DFT results

Crystal; Symmetry; Method; Result
Sr2GaTiS5; Cmc2_1, orthorhombic; DFT-r2SCAN; "C11 122 GPa; C12 29.2 GPa; C13 33.3 GPa; C22 76.5 GPa; C23 39.5 GPa; C33 77.4 GPa"
Ni9CuSn2; P4/mmm, tetragonal; DFT-r2SCAN; "worst-axis resistivity scaling figure of merit ρ0 × λ 15.8 ×10⁻¹⁶ Ω m²; spin polarization of the current 27 %"
Cu4InGa; F-43m; DFT-r2SCAN; "unscreened free-electron (Drude) plasma energy 6.53 eV; ħω of the lowest plasmon 13.86 eV; localized surface plasmon resonance quality factor −ε1/ε2 at 633 nm 0.91; solar absorptance at zero transmittance 25 %; luminous transmittance of a 10 nm thick film 22 %; mean interband ε″ (800–2500 nm) 60"
BaMgAl; Pnma, orthorhombic; DFT-r2SCAN; "interband contribution to ε2 at 3 eV 10; interband contribution to ε2 at 5 eV 3.2"
Ni2ZnGa; P4/mmm, tetragonal; DFT-r2SCAN; "plasma frequency ωp 6.55 eV; root-mean-square Fermi velocity 5.20 ×10⁵ m/s; interconnect figure of merit ρλ 7.66 ×10⁻¹⁶ Ω m²; min. plasma freq. 5.86 eV; plasma frequency along the direction where it is highest 7.75 eV; ρλ along the most favorable axis 6.73 ×10⁻¹⁶ Ω m²"
Y2Pd5Zn2In; P4/mbm; DFT-r2SCAN; ΔHf -0.7 eV/atom
La2Al2Ge2C; C2/m; DFT-r2SCAN; worst-axis resistivity scaling figure of merit ρ0 × λ 138 ×10⁻¹⁶ Ω m²
HfTi3Pd12; P4/mmm, tetragonal; DFT-r2SCAN; "reflectance at 450 nm 57 %; reflectance at 550 nm 66 %; reflectance at 633 nm 65 %; reflectance at 650 nm 64 %"
Sr2FeRuO6; C2/m, monoclinic; r2SCAN+U; ΔE to next VB (same spin) 0.01 eV
Ra2UO2(PO4)2; C2/m, monoclinic; DFT-r2SCAN; ΔHf -3.1 eV/atom
Ti3CrAl2; Cmmm, orthorhombic; DFT-r2SCAN; worst-axis resistivity scaling figure of merit ρ0 × λ 58.1 ×10⁻¹⁶ Ω m²
GaCrF5; Immm, orthorhombic; r2SCAN+U; ΔHf -2.8 eV/atom